Computed values

| Formula | Space group | System | Method | Remark | Result | experiment |
|---|---|---|---|---|---|---|
| orthorhombic SbTaO4 | Cmmm, no. 65 | - | PBE | - | lattice parameter a 7.111 angstrom; unit-cell parameter b 7.291 angstrom; c-axis lattice parameter 3.208 angstrom; calculated density 7.323 g cm⁻³; mean distance to the closest neighbouring atom 2.047 angstrom | SbTaO4 (stibiotantalite, Pna21): density = 7.46 g/cm³ |
| BeCdSi2P4 | I-4 | - | PBE | - | lattice parameter a 5.396 angstrom; c-axis lattice parameter 10.53 angstrom; calculated density 3.267 g cm⁻³; mean distance to the closest neighbouring atom 2.275 angstrom; distance from phosphorus to the closest atom in its first coordination shell 2.227 angstrom; distance from P to its farthest first-shell neighbor 2.514 angstrom | - |
| tetragonal Ca2CrMoO8 | I-4m2, no. 119 | - | r2SCAN | doubtful | lattice parameter a 7.318 angstrom; c-axis lattice parameter 6.447 angstrom; calculated density 3.425 g cm⁻³; mean distance to the closest neighbouring atom 1.823 angstrom | - |
| monoclinic TaVMoO8 | Cm, no. 8 | -1% [001] uniaxial strain | r2SCAN | - | lattice parameter a 19.93 angstrom; unit-cell parameter b 3.739 angstrom; c-axis lattice parameter 3.918 angstrom; calculated density 5.186 g cm⁻³; mean distance to the closest neighbouring atom 1.782 angstrom; distance from vanadium to the closest atom in its first coordination shell 1.593 angstrom | - |